First-principles data

With HSE06 (partly with r2SCAN force constants) + T-matrix and Boltzmann transport, we obtain for a Pd atom occupying a C lattice site in 4H-SiC (4H, hexagonal carbon site, +2 charge state, defect density 1e20 cm⁻³, electron-phonon scattering neglected) (remark: the same calculation in r2SCAN missed its lab check on dopants that give free carriers; the defect's scattering is probably a little low; from a small supercell, whose images affect the defect strongly) a mean phonon-defect scattering rate from the force-constant change alone (2 THz) of 2.2 ns⁻¹, a mean phonon-defect scattering rate from the force-constant change alone (3 THz) of 560 ns⁻¹, a mean phonon-defect scattering rate from the force-constant change alone (4 THz) of 140 ns⁻¹, a mean phonon-defect scattering rate from the force-constant change alone (6 THz) of 25 ns⁻¹, a mean phonon-defect scattering rate from the force-constant change alone (8 THz) of 79 ns⁻¹ and a mean phonon-defect scattering rate from the force-constant change alone (12 THz) of 99 ns⁻¹.

With HSE06 (partly with r2SCAN force constants) + T-matrix and Boltzmann transport, we obtain for a Ru atom occupying a B lattice site in cubic BAs (charge +1, defect conc. 1E20 cm-3, w/o free-carrier scattering) (remark: the same calculation in r2SCAN missed its lab check on dopants that give free carriers; from a small supercell, whose images affect the defect strongly) a mean phonon-defect scattering rate from the force-constant change alone (1.5 THz) of 0.15 ns⁻¹, a mean phonon-defect scattering rate from the force-constant change alone (2 THz) of 0.49 ns⁻¹, a mean phonon-defect scattering rate from the force-constant change alone (3 THz) of 4.0 ns⁻¹, a mean phonon-defect scattering rate from the force-constant change alone (4 THz) of 110 ns⁻¹, a mean phonon-defect scattering rate from the force-constant change alone (6 THz) of 59 ns⁻¹ and a mean phonon-defect scattering rate from the force-constant change alone (8 THz) of 25 ns⁻¹.

Calculations on a Ge atom occupying a P lattice site in zinc-blende BP (charge -1, defect conc. 1E20 cm-3, w/o free-carrier scattering) with r2SCAN + T-matrix and Boltzmann transport (remark: this method missed its lab check on dopants that give free carriers) yield a mean phonon-defect scattering rate from the force-constant change alone (1.5 THz) of 0.0019 ns⁻¹, a mean phonon-defect scattering rate from the force-constant change alone (2 THz) of 0.0059 ns⁻¹, a mean phonon-defect scattering rate from the force-constant change alone (3 THz) of 0.029 ns⁻¹, a mean phonon-defect scattering rate from the force-constant change alone (4 THz) of 0.11 ns⁻¹, a mean phonon-defect scattering rate from the force-constant change alone (6 THz) of 1.6 ns⁻¹ and a mean phonon-defect scattering rate from the force-constant change alone (8 THz) of 14 ns⁻¹.

Calculations on a P atom occupying a Zn lattice site in ZnInGaO4 (space group R3m) (ordered model, q = +3, n_def = 1×10²⁰ cm⁻³, without phonon-carrier scattering) with r2SCAN + T-matrix and Boltzmann transport (remark: this method missed its lab check on dopants that give free carriers; the defect's scattering is probably a little low; the real, disordered material conducts heat much less well) yield a mean phonon-defect scattering rate from the force-constant change alone (0.5 THz) of 0.15 ns⁻¹, a mean phonon-defect scattering rate from the force-constant change alone (1 THz) of 2.7 ns⁻¹, a mean phonon-defect scattering rate from the force-constant change alone (1.5 THz) of 19 ns⁻¹, a mean phonon-defect scattering rate from the force-constant change alone (2 THz) of 100 ns⁻¹, a mean phonon-defect scattering rate from the force-constant change alone (3 THz) of 110 ns⁻¹ and a mean phonon-defect scattering rate from the force-constant change alone (4 THz) of 130 ns⁻¹.

Calculations on interstitial P in BN (space group F-43m) (charge +1, no free-carrier scattering, 1e20 defects/cm³) with PBEsol (partly with r2SCAN force constants) + T-matrix and Boltzmann transport (remark: the same calculation in r2SCAN missed its lab check on dopants that give free carriers; the defect's scattering is probably a little low) yield a mean phonon-defect scattering rate from the force-constant change alone (3 THz) of 6.3 ns⁻¹, a mean phonon-defect scattering rate from the force-constant change alone (4 THz) of 37 ns⁻¹, a mean phonon-defect scattering rate from the force-constant change alone (6 THz) of 390 ns⁻¹, a mean phonon-defect scattering rate from the force-constant change alone (8 THz) of 130 ns⁻¹, a mean phonon-defect scattering rate from the force-constant change alone (12 THz) of 120 ns⁻¹ and a mean phonon-defect scattering rate from the force-constant change alone (16 THz) of 170 ns⁻¹.

With HSE06 (partly with r2SCAN force constants) + T-matrix and Boltzmann transport, we obtain for a B interstitial in w-AlN (charge +3, defect conc. 1E20 cm-3, w/o free-carrier scattering) (remark: the same calculation in r2SCAN missed its lab check on dopants that give free carriers; the defect's scattering is probably a little low; from a small supercell, whose images affect the defect strongly) a mean phonon-defect scattering rate from the force-constant change alone (2 THz) of 0.73 ns⁻¹, a mean phonon-defect scattering rate from the force-constant change alone (3 THz) of 5.0 ns⁻¹, a mean phonon-defect scattering rate from the force-constant change alone (4 THz) of 27 ns⁻¹, a mean phonon-defect scattering rate from the force-constant change alone (6 THz) of 190 ns⁻¹, a mean phonon-defect scattering rate from the force-constant change alone (8 THz) of 190 ns⁻¹ and a mean phonon-defect scattering rate from the force-constant change alone (12 THz) of 190 ns⁻¹.

Calculations on a substitutional Sn atom in c-Si (defect conc. 1E20/cm³, charge 0) with HSE06 (partly with r2SCAN force constants) + T-matrix and Boltzmann transport (remark: the same calculation in r2SCAN missed its lab check) yield a mean phonon-defect scattering rate from the force-constant change alone (1 THz) of 0.0060 ns⁻¹, a mean phonon-defect scattering rate from the force-constant change alone (1.5 THz) of 0.032 ns⁻¹, a mean phonon-defect scattering rate from the force-constant change alone (2 THz) of 0.12 ns⁻¹, a mean phonon-defect scattering rate from the force-constant change alone (3 THz) of 1.6 ns⁻¹, a mean phonon-defect scattering rate from the force-constant change alone (4 THz) of 24 ns⁻¹ and a mean phonon-defect scattering rate from the force-constant change alone (6 THz) of 20 ns⁻¹.

Calculations on a Zr atom occupying a Ga lattice site in beta-Ga2O3 (space group C2/m) (q = +1 defects on Ga(oct) sites at 1E20/cm³, excl. free-carrier scattering) with r2SCAN + T-matrix and Boltzmann transport (remark: this method missed its lab check on dopants that give free carriers; the defect's scattering is probably a little low; the longest shear waves are probably too slow) yield a mean phonon-defect scattering rate from the force-constant change alone (1 THz) of 0.14 ns⁻¹.

With PBEsol (partly with r2SCAN force constants) + T-matrix and Boltzmann transport, we obtain for a Zn atom occupying a Mg lattice site in B1 MgO (defect conc. 1E20/cm³, charge 0) (remark: the same calculation in r2SCAN missed its lab check) a mean phonon-defect scattering rate from the force-constant change alone (2 THz) of 0.023 ns⁻¹, a mean phonon-defect scattering rate from the force-constant change alone (3 THz) of 0.11 ns⁻¹, a mean phonon-defect scattering rate from the force-constant change alone (4 THz) of 0.36 ns⁻¹, a mean phonon-defect scattering rate from the force-constant change alone (6 THz) of 2.5 ns⁻¹, a mean phonon-defect scattering rate from the force-constant change alone (8 THz) of 32 ns⁻¹ and a mean phonon-defect scattering rate from the force-constant change alone (12 THz) of 16 ns⁻¹.

Calculations on a F atom occupying an As lattice site in zinc-blende InAs (defect charge +2, F in a relaxed off-site position, scattering by free carriers excluded, 1e20 defects per cm³) with r2SCAN + T-matrix and Boltzmann transport (remark: this method missed its lab check on dopants that give free carriers; the defect's scattering is probably a little low; the host's gap nearly or wholly closes in this functional; rough, as a distortion around the defect is nearly unstable) yield a mean phonon-defect scattering rate from the force-constant change alone (0.5 THz) of 1.3 ns⁻¹, a mean phonon-defect scattering rate from the force-constant change alone (1 THz) of 90 ns⁻¹, a mean phonon-defect scattering rate from the force-constant change alone (1.5 THz) of 68 ns⁻¹ and a mean phonon-defect scattering rate from the force-constant change alone (2 THz) of 79 ns⁻¹.

With PBEsol (partly with r2SCAN force constants) + T-matrix and Boltzmann transport, we obtain for Co on C's site in C (space group Fd-3m) (charge +1, no free-carrier scattering, 1e20 defects/cm³) (remark: the same calculation in r2SCAN missed its lab check on dopants that give free carriers; from a small supercell, whose images affect the defect strongly) a mean phonon-defect scattering rate from the force-constant change alone (4 THz) of 0.17 ns⁻¹, a mean phonon-defect scattering rate from the force-constant change alone (6 THz) of 0.90 ns⁻¹, a mean phonon-defect scattering rate from the force-constant change alone (8 THz) of 3.2 ns⁻¹, a mean phonon-defect scattering rate from the force-constant change alone (12 THz) of 57 ns⁻¹, a mean phonon-defect scattering rate from the force-constant change alone (16 THz) of 140 ns⁻¹ and a mean phonon-defect scattering rate from the force-constant change alone (24 THz) of 84 ns⁻¹.

With PBEsol (partly with r2SCAN force constants) + T-matrix and Boltzmann transport, we obtain for Mg on Be's site in wurtzite BeO (space group P63mc) (charge -2, no free-carrier scattering, 1e20 defects/cm³) (remark: the same calculation in r2SCAN missed its lab check on dopants that give free carriers; the defect's scattering is probably a little low) a mean phonon-defect scattering rate from the force-constant change alone (3 THz) of 50 ns⁻¹, a mean phonon-defect scattering rate from the force-constant change alone (4 THz) of 350 ns⁻¹, a mean phonon-defect scattering rate from the force-constant change alone (6 THz) of 120 ns⁻¹, a mean phonon-defect scattering rate from the force-constant change alone (8 THz) of 230 ns⁻¹, a mean phonon-defect scattering rate from the force-constant change alone (12 THz) of 220 ns⁻¹ and a mean phonon-defect scattering rate from the force-constant change alone (16 THz) of 220 ns⁻¹.

Calculations on a Mo atom occupying a Ga lattice site in zinc-blende GaAs (space group F-43m) (charge state +1, 2 unpaired electrons, free-carrier scattering neglected, defect concentration 1 × 10²⁰ cm⁻³) with PBEsol (partly with r2SCAN force constants) + T-matrix and Boltzmann transport (remark: the same calculation in r2SCAN missed its lab check on dopants that give free carriers; the defect's scattering is probably a little low; leaves out scattering by the defect's spin or reorientation; from a small supercell, whose images affect the defect strongly) yield a mean phonon-defect scattering rate from the force-constant change alone (0.5 THz) of 0.033 ns⁻¹, a mean phonon-defect scattering rate from the force-constant change alone (1 THz) of 0.78 ns⁻¹, a mean phonon-defect scattering rate from the force-constant change alone (1.5 THz) of 7.7 ns⁻¹, a mean phonon-defect scattering rate from the force-constant change alone (2 THz) of 31 ns⁻¹, a mean phonon-defect scattering rate from the force-constant change alone (3 THz) of 39 ns⁻¹ and a mean phonon-defect scattering rate from the force-constant change alone (4 THz) of 8.5 ns⁻¹.

Calculations on a Cr atom occupying a Ge lattice site in zinc-blende Ge0.5Si0.5 (chemically ordered model, uncharged defects at 1E20/cm³, 2 unpaired e⁻ per defect) with HSE06 (partly with r2SCAN force constants) + T-matrix and Boltzmann transport (remark: the same calculation in r2SCAN missed its lab check; leaves out scattering by the defect's spin or reorientation; from a small supercell, whose images affect the defect strongly; the real, disordered material conducts heat much less well) yield a mean phonon-defect scattering rate from the force-constant change alone (0.5 THz) of 0.033 ns⁻¹, a mean phonon-defect scattering rate from the force-constant change alone (1 THz) of 0.57 ns⁻¹, a mean phonon-defect scattering rate from the force-constant change alone (1.5 THz) of 3.7 ns⁻¹, a mean phonon-defect scattering rate from the force-constant change alone (2 THz) of 32 ns⁻¹, a mean phonon-defect scattering rate from the force-constant change alone (3 THz) of 92 ns⁻¹ and a mean phonon-defect scattering rate from the force-constant change alone (4 THz) of 66 ns⁻¹.

With PBEsol (partly with r2SCAN force constants) + T-matrix and Boltzmann transport, we obtain for a Sn atom occupying a Zn lattice site in wurtzite ZnO (space group P63mc) (charge +2, defect conc. 1E20 cm-3, w/o free-carrier scattering) (remark: the same calculation in r2SCAN missed its lab check on dopants that give free carriers; the defect's scattering is probably a little low; the change in the bonds probably reaches beyond the atoms calculated) a mean phonon-defect scattering rate from the force-constant change alone (1.5 THz) of 2.7 ns⁻¹, a mean phonon-defect scattering rate from the force-constant change alone (2 THz) of 12 ns⁻¹, a mean phonon-defect scattering rate from the force-constant change alone (3 THz) of 38 ns⁻¹ and a mean phonon-defect scattering rate from the force-constant change alone (4 THz) of 30 ns⁻¹.

With HSE06 (partly with r2SCAN force constants) + T-matrix and Boltzmann transport, we obtain for S on P's site in zinc-blende AlP (space group F-43m) (charge +1, no free-carrier scattering, 1e20 defects/cm³) (remark: the same calculation in r2SCAN missed its lab check on dopants that give free carriers; the defect's scattering is probably a little low) a mean phonon-defect scattering rate from the force-constant change alone (1 THz) of 0.0027 ns⁻¹, a mean phonon-defect scattering rate from the force-constant change alone (1.5 THz) of 0.016 ns⁻¹, a mean phonon-defect scattering rate from the force-constant change alone (2 THz) of 0.062 ns⁻¹, a mean phonon-defect scattering rate from the force-constant change alone (3 THz) of 0.82 ns⁻¹, a mean phonon-defect scattering rate from the force-constant change alone (4 THz) of 4.6 ns⁻¹ and a mean phonon-defect scattering rate from the force-constant change alone (6 THz) of 3.9 ns⁻¹.

With r2SCAN + T-matrix and Boltzmann transport, we obtain for a Co atom occupying an Al lattice site in B3 AlAs (charge state -1, 3 unpaired electrons, free-carrier scattering neglected, defect concentration 1 × 10²⁰ cm⁻³) (remark: this method missed its lab check on dopants that give free carriers; the defect's scattering is probably a little low; leaves out scattering by the defect's spin or reorientation) a mean phonon-defect scattering rate from the force-constant change alone (0.5 THz) of 0.0042 ns⁻¹, a mean phonon-defect scattering rate from the force-constant change alone (1 THz) of 0.075 ns⁻¹, a mean phonon-defect scattering rate from the force-constant change alone (1.5 THz) of 0.43 ns⁻¹, a mean phonon-defect scattering rate from the force-constant change alone (2 THz) of 1.7 ns⁻¹, a mean phonon-defect scattering rate from the force-constant change alone (3 THz) of 8.6 ns⁻¹ and a mean phonon-defect scattering rate from the force-constant change alone (4 THz) of 12 ns⁻¹.

With HSE06 (partly with r2SCAN force constants) + T-matrix and Boltzmann transport, we obtain for a Na atom occupying an In lattice site in bixbyite In2O3 (space group Ia-3) (In position of site symmetry C2, charge state 0, defect density 1E20/cm³) (remark: the same calculation in r2SCAN missed its lab check) a mean phonon-defect scattering rate from the force-constant change alone (0.5 THz) of 0.071 ns⁻¹, a mean phonon-defect scattering rate from the force-constant change alone (1 THz) of 1.2 ns⁻¹, a mean phonon-defect scattering rate from the force-constant change alone (1.5 THz) of 7.6 ns⁻¹, a mean phonon-defect scattering rate from the force-constant change alone (2 THz) of 34 ns⁻¹, a mean phonon-defect scattering rate from the force-constant change alone (3 THz) of 110 ns⁻¹ and a mean phonon-defect scattering rate from the force-constant change alone (4 THz) of 99 ns⁻¹.

With r2SCAN + T-matrix and Boltzmann transport, we obtain for a Se atom occupying a P lattice site in zinc-blende InP (space group F-43m) (charge +1, defect conc. 1E20 cm-3, w/o free-carrier scattering) (remark: this method missed its lab check on dopants that give free carriers; the defect's scattering is probably a little low) a mean phonon-defect scattering rate from the force-constant change alone (0.5 THz) of 0.0056 ns⁻¹, a mean phonon-defect scattering rate from the force-constant change alone (1 THz) of 0.19 ns⁻¹, a mean phonon-defect scattering rate from the force-constant change alone (1.5 THz) of 4.8 ns⁻¹, a mean phonon-defect scattering rate from the force-constant change alone (2 THz) of 18 ns⁻¹ and a mean phonon-defect scattering rate from the force-constant change alone (3 THz) of 4.7 ns⁻¹.

Calculations on Na on Al's site in alpha-Al2O3 (space group R-3c) (charge -2, no free-carrier scattering, 1e20 defects/cm³) with r2SCAN + T-matrix and Boltzmann transport (remark: this method missed its lab check on dopants that give free carriers; the defect's scattering is probably a little low) yield a mean phonon-defect scattering rate from the force-constant change alone (2 THz) of 0.36 ns⁻¹, a mean phonon-defect scattering rate from the force-constant change alone (3 THz) of 1.9 ns⁻¹, a mean phonon-defect scattering rate from the force-constant change alone (4 THz) of 6.8 ns⁻¹, a mean phonon-defect scattering rate from the force-constant change alone (6 THz) of 75 ns⁻¹, a mean phonon-defect scattering rate from the force-constant change alone (8 THz) of 110 ns⁻¹ and a mean phonon-defect scattering rate from the force-constant change alone (12 THz) of 150 ns⁻¹.

Calculations on Zn on Ge's site in diamond-cubic Ge (space group Fd-3m) (charge -2, no free-carrier scattering, 1e20 defects/cm³) with r2SCAN + T-matrix and Boltzmann transport (remark: this method missed its lab check on dopants that give free carriers) yield a mean phonon-defect scattering rate from the force-constant change alone (0.5 THz) of 0.023 ns⁻¹, a mean phonon-defect scattering rate from the force-constant change alone (1 THz) of 0.41 ns⁻¹, a mean phonon-defect scattering rate from the force-constant change alone (1.5 THz) of 3.1 ns⁻¹, a mean phonon-defect scattering rate from the force-constant change alone (2 THz) of 41 ns⁻¹, a mean phonon-defect scattering rate from the force-constant change alone (3 THz) of 34 ns⁻¹ and a mean phonon-defect scattering rate from the force-constant change alone (4 THz) of 6.4 ns⁻¹.